First-principles data

Compound	Case	Functional	Remark	Isotropic ²⁷Al hyperfine coupling a [MHz]	Axial ²⁷Al hyperfine coupling b (A∥ = a + 2b) [MHz]
sapphire (Al2O3)	Ca-on-Al substitution (CaAl), charge +1, spin 1, about C1 symmetry, nucleus: Al with 6 O at 1.85 to 1.97 Å, 1.87 Å from the atom with the most spin	PBEsol on HSE06 geometries	the isotropic part lacks core polarization	-4.96	0.28
wurtzite AlN	Mg–vacancy complex (MgAl–VN), charge -1, spin 1/2, about Cs symmetry, nucleus: Al with 4 N at 1.88 to 1.89 Å, 3.04 Å from the atom with the most spin	r2SCAN on HSE06 geometries	the isotropic part lacks core polarization	19.1	1.54